r2SCAN+rVV10 run on rutile-structured TiO₂ with Ti-site co-substitution of 1 Sc and 1 P per 16-f.u. supercell, lowest arrangement found, stress-free, space group Fmm2 (remark: not checked against measurements) finished: effective coordination number of P = 6, Δr_max(P) from the ideal site = 0.00 Å, average Sc bond length = 2.082 Å, minimum first-shell bond length R_min of Sc = 2.069 Å, effective coordination number of Sc = 6, Δr_max(Sc) from the ideal site = 0.01 Å